Calculations on indium oxybromide (Pmmn) (temperature: 300 K) with r2SCAN+rVV10 yield a 100 × F_cubic/F_harmonic at classical thermal displacements of 17, a % of heat-carrying phonon scattering from 4ph processes of 22 and a 100 × κ_C/(κ_P + κ_C) of 2.
With r2SCAN+U, we obtain for Ti₂MnO₅ (Cmcm) (temperature: 300 K) a 50% quantile of the κ_L-weighted phonon frequency distribution of 78 cm⁻¹ and a 90% quantile of the κ_L-weighted phonon frequency distribution of 285 cm⁻¹.
With r2SCAN+rVV10, we obtain for PtRb₂Se₂ (Immm) (remark: without LO-TO splitting) a highest Γ-point phonon frequency of 216 cm⁻¹.
With r2SCAN + spin-orbit coupling, we obtain for holes in BiSiF7 (P21) an absolute Seebeck coefficient S(T = 900 K) at doping level N = 1e+18 cm⁻³ of 752 μV K⁻¹, an absolute Seebeck coefficient S(T = 900 K) at doping level N = 1e+19 cm⁻³ of 554 μV K⁻¹, an absolute Seebeck coefficient S(T = 900 K) at doping level N = 1e+20 cm⁻³ of 355 μV K⁻¹ and an absolute Seebeck coefficient S(T = 900 K) at doping level N = 1e+21 cm⁻³ of 158 μV K⁻¹.
Calculations on SnPt₂Y (P6₃/mmc) with r2SCAN yield a root-mean-square displacement of Y along one axis at 298 K of 0.075 Å, a root-mean-square displacement of Pt along one axis at 298 K of 0.079 Å and a root-mean-square displacement of Sn along one axis at 298 K of 0.080 Å.
Calculations on CrSi2-type Sn₂Hf with PBEsol + spin-orbit coupling yield a temperature coefficient of resistivity at room temperature of 0.35 % per K, a volume resistivity at 77 K of 3.9 μΩ·cm, a 8 nm wire resistivity at room temperature along the best of three axes of 36 μΩ·cm, a current-weighted electron mean free path at room temperature of 8.7 nm, a Drude relaxation time at room temperature of 12 fs and a carrier thermal conductivity at room temperature according to the Wiedemann–Franz law of 36 W m⁻¹ K⁻¹.
With HSE06, we obtain for the inner-shell 1s electrons of O atoms in beta-copper pyrovanadate a core-level-to-VBM binding energy difference of 526.82 eV.
Calculations on BeCd₃Te₄ (I-42m) with r2SCAN+rVV10 yield a constant-volume specific heat capacity at 298 K of 0.220 J g⁻¹ K⁻¹.
Calculations on carbonyl sulfide (R3m) with r2SCAN+rVV10 and r2SCAN yield a Fröhlich coupling constant α for electrons of 0.905, a stabilisation energy of the electron polaron of 47 meV, an α_h of 1.01, a binding energy of the hole polaron of 60 meV, an effective mass of the hole polaron of 4.3 mₑ and an averaged LO-phonon energy E_LO of 56 meV.
Calculations on p-type conduction in skutterudite Fe₄CeP₁₂ with r2SCAN + spin-orbit coupling (remark: The undoped crystal's own electrons and holes change the coefficient by 10 μV/K or more up to 10¹⁹ per cm³ at 600 K and up to 10²⁰ at 900 K, and the second set's often at heavier doping and lower temperature too. Those values hang on the gap, and on giving electrons and holes the same relaxation time. r2SCAN usually makes a gap too narrow) yield an absolute Seebeck coefficient S(T = 300 K) at doping level N = 1e+18 cm⁻³ of 498 μV K⁻¹, an absolute Seebeck coefficient S(T = 300 K) at doping level N = 1e+19 cm⁻³ of 304 μV K⁻¹, an absolute Seebeck coefficient S(T = 300 K) at doping level N = 1e+20 cm⁻³ of 141 μV K⁻¹ and an absolute Seebeck coefficient S(T = 300 K) at doping level N = 1e+21 cm⁻³ of 36 μV K⁻¹.
Calculations on SmTiO3 (Pnma) (at 300 K) with r2SCAN+U yield a median mean free path (MFP) of heat-conducting phonons of 47 nm, a median heat-carrier speed of 2.9 km s⁻¹ and a median lifetime of the phonons responsible for heat conduction of 15 ps.
Calculations on conduction electrons in AuCs₃Ge₄ (Pmmn) with HSE06 + spin-orbit coupling yield an absolute Seebeck coefficient S(T = 900 K) at doping level N = 1e+18 cm⁻³ of -619 μV K⁻¹, an absolute Seebeck coefficient S(T = 900 K) at doping level N = 1e+19 cm⁻³ of -441 μV K⁻¹, an absolute Seebeck coefficient S(T = 900 K) at doping level N = 1e+20 cm⁻³ of -247 μV K⁻¹ and an absolute Seebeck coefficient S(T = 900 K) at doping level N = 1e+21 cm⁻³ of -89 μV K⁻¹.